Calculated properties

At the r²SCAN-D4/SMD//B3LYP-D4 with no outer waters level, the aqueous conversion of [Hf(C6H4O2)2(OH)(H2O)2]⁻ (pentagonal bipyramidal, singlet, ligand bound by 4 phenolic O) to [Hf(C6H4O2)(C6H5O2)(OH)2(H2O)]⁻ (octahedral, singlet, ligand bound by 3 phenolic O, protonated at phenolic O) (balanced by liquid water; ligand, in any protonation state: catecholate) (remark: not checked against measurements) shows a ΔG°(25 °C) of 10.8 kJ/mol. At the DFT-HSE06 level, interstitial Ru in orthorhombic Sb2Se3 [Pnma] (with the pure elements as reservoirs) (remark: a lower state may be missing; a hybrid suits this metal reservoir poorly; not checked against measurements) shows a formation energy with the Fermi level at midgap of 0.28 eV, a thermodynamically stable charge state at E_F = E_VBM + E_g/2 of 2 e, a defect formation energy of the +3 charge state for E_F at the valence band edge of -1.50 eV, a defect formation energy of the +2 charge state for E_F at the valence band edge of -1.16 eV and a defect formation energy of the -2 charge state for E_F at the valence band edge of 3.03 eV. At the RPBE//rev-vdW-DF2 level, N2O on ruthenium(0001) with a Me-amd precoverage of 3.1 per nm² (1.59 nm² cell, Me-amd: N,N'-dimethylacetamidinate) (remark: a rough estimate, and no saddle) shows an E_pen through the adlayer (relative to the gas phase) of 0.97 eV. According to DFT-HSE06, Mg on Si's site next to vanadium (V, which isn't a vacancy) on Si's site in 4H-SiC [P63mc] (4H polytype, charge +1, spin 1, on the hexagonal site of Si and the quasi-cubic site of Si, about Cs symmetry, nucleus: Mg with 4 C at 2.09 to 2.16 Å, part of the defect, 2.12 Å from the atom with the most spin) (remark: the isotropic part lacks core polarization) has an isotropic part of the ²⁵Mg hyperfine tensor of 11.1 MHz and an anisotropic ²⁵Mg hyperfine coupling constant b (A∥ = a + 2b) of 1.74 MHz. At the DFT-HSE06 level, O_i close to the Ge(001)–GeO2 boundary (interface 1, 1.2 Å deep in Ge, 2 bonded Ge neighbours when charged 0, 2 when charged -2) (remark: one site in one model; its rebonding leaves an atom further out short of a bond; its depth differs with its charge) shows a net spin magnetic moment in charge state -2 of 0.00 Bohr magnetons, a length of the shortest bond formed by the O atom, with Ge, charge state -2 of 1.791 angstrom and an IAO atomic charge of O for the defect in charge state -2 of -0.85 e. According to DFT-PBEsol, randomly placed Mo atoms on Ir sites in Ir [Fm-3m] (2.9 per 100 lattice sites) has an RMS atomic displacement from lattice sites of 0.02 angstrom and a maximum principal strain of any cell against the equal-volume ideal crystal, uncertainty up to 2 percentage points of 0.1 %. According to r²SCAN with a full core hole, an O atom (neighbours Zn at 1.95 Å (which has 4 O), In at 2.10 Å (5 O), In at 2.20 Å (5 O), In at 2.37 Å (6 O); 1.8 Å from the defect) at an O vacancy (charge +2; the missing O was bonded to 2 In and 2 Zn; nearest metals Zn at 1.8 Å, Zn at 2.0 Å, In at 2.4 Å, In at 2.4 Å and Ga at 3.1 Å) in In-Ga-Zn oxide (amorphous, 5:1:3 metal atomic ratio) (broadened by 1 eV, energy scale aligned to the experimental peak of ZnO) (remark: such values missed their lab check; a learned potential made the glass; includes a lasting rearrangement of the glass) has an O K-edge absorption onset at a cross section of 0.25 Mb of 531.49 eV, a normalized first moment of the O K-edge XAS spectrum over 528–548 eV of 538.37 eV, a location of the 1st of 3 maxima in the O K-edge absorption cross-section of 532.8 eV, an energy position of oxygen K-edge XANES peak 2 of 3 of 538.0 eV and an energy position of peak 3 of 3 in the O K-edge absorption spectrum of 545.6 eV. According to RPBE, Ru substituting for Al at the Σ5 (310)[001] symmetric tilt grain boundary in L12 Al3Sc (0.95 solute atoms per nm²) (remark: not checked against measurements) has an E_seg at the most stable site vs. the same site type in bulk Al3Sc (negative if bound) of -1.41 eV. At the harmonic transition-state theory on rev-vdW-DF2 level, the SiH3CH3* → SiH2CH3* + H* step on a CoSi(100) slab with Co/Si termination and 1.3 iPr-amd per nm² already adsorbed (1.56 nm² cell, iPr-amd: N,N'-diisopropylacetamidinate) (remark: this method missed its lab check on clean surfaces' barriers; it may split as it lands) shows a log₁₀ of the forward rate constant k_f (s⁻¹) at 200 °C of 11.5, a log₁₀ of the forward rate constant k_f (s⁻¹) at 300 °C of 11.8 and a log₁₀ of the forward rate constant k_f (s⁻¹) at 400 °C of 12.0. At the DFT-r2SCAN level, a Ga atom (bonded to 4 O; 2.37 Å from the defect) at an O vacancy holding two H (charge +2; as one H on metal and a hydroxyl; the missing O was bonded to 2 Ga and 2 Zn; nearest metals Ga at 1.9 Å, Zn at 1.9 Å, Ga at 2.4 Å, Zn at 2.5 Å and Zn at 3.3 Å) in amorphous Ga-Zn-O with Ga:Zn = 2:1 (remark: such values missed their lab check; a learned potential made the glass) shows a ⁷¹Ga C_Q of 19.0 MHz and an EFG asymmetry parameter η of 0.32. At the one-shot HSE06 on r²SCAN+rVV10 orbitals and geometries level, a free-standing (0001) film of 6 cation layers cut from hexagonal (P-3m1) La2O3 (indexed on a 3.9 × 3.9 × 6.1 Å cell, 2×2 cell, bare, doped with 1 Y for La per 53 Å² cell, dopants in the outermost cation layer) (remark: the same calculation in r2SCAN+rVV10 missed its lab check) shows an Y seg. energy vs. mid-slab position (favourable when negative) of 0.282 eV per Y. At the PBEsol ΔSCF on r²SCAN+rVV10 geometries level, a surface Cu atom (bonded to 9 Cu, and to Cl of the adsorbate; level with the adsorbate-free surface's top heavy atom; one of 5 alike) beside the adsorbed product of the step WCl5 → WCl4* + Cl* on bare (111)-oriented copper surface (adsorption density 1.14 nm⁻²) (remark: its lab check passed, but had no case like this; may be in another magnetic state; the product may have lower forms) shows a Cu 2p3/2 BE (vs. E_F, one-point calibration to experiment) of 932.52 eV and a Cu 2p3/2 core-level shift with respect to the substrate line of -0.29 eV. According to r²SCAN+rVV10//rev-vdW-DF2, atomic N adsorbed on Sc/Si-terminated ScSi(010) (axes c < a < b) (remark: the same calculation in rev-vdW-DF2 missed its lab check; a site beneath the surface is lower) has a ΔE_f [NH3(g)/H2(g) reference] of 0.03 eV. According to PBEsol (partly with r²SCAN force constants) + T-matrix and Boltzmann transport, a Sc dopant on an In site (ScIn) in bixbyite diindium trioxide (In site with C2 symmetry, charge state +2, free-carrier scattering neglected, defect concentration 1 × 10²⁰ cm⁻³) (remark: the same calculation in r2SCAN missed its lab check on dopants that give free carriers) has a mode-averaged phonon scattering rate at 0.5 THz due solely to defect-induced mass disorder of 0.0062 ns⁻¹, a mode-averaged phonon scattering rate at 1 THz due solely to defect-induced mass disorder of 0.094 ns⁻¹, a mode-averaged phonon scattering rate at 1.5 THz due solely to defect-induced mass disorder of 0.46 ns⁻¹, a mode-averaged phonon scattering rate at 2 THz due solely to defect-induced mass disorder of 1.4 ns⁻¹, a mode-averaged phonon scattering rate at 3 THz due solely to defect-induced mass disorder of 7.1 ns⁻¹ and a mode-averaged phonon scattering rate at 4 THz due solely to defect-induced mass disorder of 26 ns⁻¹. According to DFT-r2SCAN, an O atom (bonded to 3 In and 1 Zn; 2.97 Å from the defect) at an O vacancy holding one H (charge +1; as H on metal; the missing O was bonded to 3 In; nearest metals In at 1.9 Å, In at 2.3 Å, In at 2.6 Å, Zn at 3.3 Å and Zn at 3.3 Å) in amorphous In-Zn-O with In:Zn = 1:1 (remark: not checked against measurements; a learned potential made the glass; includes a lasting rearrangement of the glass; without the cell's charged background, about 0.2 eV higher per unit of positive charge; with the core hole its sign may differ) has an initial-state O 1s core-level shift (CLS) from the mean O binding energy in the defect-free film of -0.01 eV and an O 1s binding energy shift without final-state effects, relative to the same atom in the absence of the defect of -0.09 eV. According to HSE06 ΔSCF on r²SCAN+rVV10 geometries, a surface F atom (bonded to Si of the adsorbate; 0.1 Å above the adsorbate-free surface's top heavy atom) beside reacted SiH2Cl2 (split into ClFH2Si (with F from the slab, with no bond to the surface) and Cl (on Zn)) on fluorinated wurtzite ZnO(10-10) (F coverage 11.9 nm⁻²) (adsorption density 0.75 nm⁻²) (remark: its lab check passed, but had no case like this; the surface is metastable, as it has a lower form; other products may be lower) has a F 1s core-level binding energy (CLBE, from the surface's pre-adsorption vacuum level, aligned to one measured peak) of 692.99 eV. According to DFT-HSE06, a regular Si-Si bond with added NH near the interface of Si4O5N2 on Si(001) (0.1 Å into the a-Si4O5N2 from interface 2) (remark: one site in one model; shallow levels aren't counted; a lower structure may be missing; the passivant doesn't stay bonded at the defect; the defect moves or rebonds away from this site) has an equilibrium charge state for any Fermi level position in the Si gap of 0.00 e. According to DFT-HSE06, Ba,Ta-codoped polar orthorhombic HfO2 (Pca2₁) with 6.25% Ba and 12.5% Ta on the cation sites (no applied stress, one SQS realization with cell contents Hf26Ta4Ba2O64) (remark: not checked against measurements) has a bulk modulus K (VRH) of 157 GPa and a Hill-averaged shear modulus of 95 GPa. According to DD-PBE0 on HSE06 geometries, a Mg dopant on an Al site paired with an Y dopant on an Al site (MgAl–YAl) in wurtzite aluminium nitride (charge 0, spin 1/2, about Cs symmetry, nucleus: Y with 5 N at 2.14 to 2.81 Å, part of the defect, 2.17 Å from the atom with the most spin) (remark: the isotropic part lacks core polarization) has an A_iso(⁸⁹Y) of -23.0 MHz and a ⁸⁹Y dipolar hyperfine coupling constant T (A∥ = A_iso + 2T) of -13.2 MHz. According to r²SCAN with HSE06 band edges, an Er dopant on a Zn site (ErZn) in ordered ZnSe0.25S0.75 [P-43m] (ordered alloy, chemical potentials referenced to the elemental phases) (remark: the guest's 4f shell is frozen; not checked against measurements) has a formation energy with the Fermi level at midgap of -1.87 eV and a thermodynamically stable charge state at E_F = E_VBM + E_g/2 of 1 e. At the r²SCAN+rVV10//rev-vdW-DF2 level, the reaction AlCl3* → AlCl2* + Cl* on Al/Rh-terminated RhAl(110) precovered with 3.0 CH2CHCH2 per nm² (1.01 nm² cell) (remark: the same calculation in rev-vdW-DF2 missed its lab check on clean surfaces' barriers) shows an E_TS − E_IS, with the adsorbed reactant as initial state of 0.70 eV and an apparent activation energy relative to the gas-phase reactant of -1.86 eV. According to rev-vdW-DF2, Si2Cl6 adsorbed on Si-terminated C54-TiSi2(111) precovered with 8.8 Si per nm² (1.36 nm² cell) has a longest Cl-Si bond length in the adsorbate of 2.06 angstrom and a Si–Si bond length in the adsorbate of 2.38 angstrom. At the r²SCAN+rVV10 level, an O atom (bonded to C and Ru, and to Mo of the surface; one of 3 alike) of intact adsorbed Ru(acac)3 on bare (110)-oriented molybdenum surface (adsorption density 0.65 nm⁻²) (remark: partly dissociated, with a bond stretched by over 18%; at best metastable, as a reacted form is lower) shows an O-C bond distance of 1.41 angstrom, an O-Ru bond distance of 2.06 angstrom, an O–Mo(surf) bond length of 2.08 angstrom and a perpendicular height above the outermost heavy atom of the adsorbate-free substrate of 1.9 angstrom. At the HSE06 on r²SCAN geometries level, ZnO (space group P63mc) doped with 2.6×10²¹ cm⁻³ Pb (6.25% of the Zn sublattice) (neutral dopants arranged periodically, fixed undoped r2SCAN cell, without spin-orbit interaction) (remark: not checked against measurements) shows a calculated ⟨E⟩ − E_v of the impurity band in the bandgap of 0.94 eV, a calculated lower edge of the in-gap impurity band relative to the VBM of 0.33 eV, a calculated in-gap impurity band top (VBM = 0) of 1.16 eV, a proportion of in-gap impurity band states occupied by electrons of 100 %, a weight of the in-gap impurity states on the Pb site of 27 % and a projection of the in-gap impurity band onto the atoms adjacent to Pb of 56 %.